Computed values

Formula & System & Theory & Remark & Most stable defect charge state with the Fermi energy at the valence-band maximum of GaAs [e] & Thermodynamically stable charge state at E_F = E_CBM in GaAs [e] \\
\hline
As dangling bond (backed by two Ga and one As) with O in place of the As near the interface of Al2O3 on As-terminated GaAs(001) & depth 1.2 Å in GaAs from interface 2, between its lower As-terminated (001) face and Al₂O₃ & TASK & one site in one model; shallow levels aren't counted & -1 & -2 \\